DFT results

PdCo2La6 [P-31m]; SevenNet-0 (machine-learned potential) (remark: doubtful: it relaxed to a cell whose proportions differ from the given one's by over 8%); E_form: -0.20 eV atom⁻¹
BaKP [F-43m], (110) in-plane biaxial strain of +2.4%, no out-of-plane cell relaxation; HSE06; mean distance to the closest neighbouring atom: 3.334 angstrom; minimum first-shell coordination distance d_min of Ba: 3.332 angstrom; maximum distance from Ba to its first-shell neighbors: 3.382 angstrom
Ti2AlAuO6 [P4/mmm], under 12 GPa pressure; AM05 (remark: doubtful: the average over energy may be far from the value at the Fermi level itself, and can even change the other way); density of states within about 0.2 eV of the Fermi energy: 0.209 states/eV per atom
AgLuSSe [C2/m]; PBEsol; E_form: -1.23 eV atom⁻¹
Ni3PdFe2Mn2 [C2/m]; r2SCAN; magnetic moment per atom: 0.00 μB per atom
ordered Mg0.8Zn0.2Se [R-3m], in the Cd4ZnSe5 lattice; HSE06; computed E_g (direct): 2.108 eV
Hg5SnS6 [P2/m]; r2SCAN; volume per atom: 21.4 A^3/atom
Ti2Co3Al [R-3m]; PBEsol; E_form: -0.43 eV atom⁻¹
TaBi2SbO8 [P2/c]; HSE06; computed E_g (direct): 3.985 eV
Pt2Hf2Se7Te [P3m1]; MS0 (remark: doubtful: it includes the strain energy of another functional's geometry); E_form: -0.87 eV atom⁻¹
Cu2NiAl2 [I4/mmm]; r2SCAN; volume per atom: 12.1 A^3/atom
InCu2Sb [P4/mmm]; PET-OMAD-S (machine-learned potential); min. optical phonon freq. at Γ (imag. as negative): -83.31 cm-1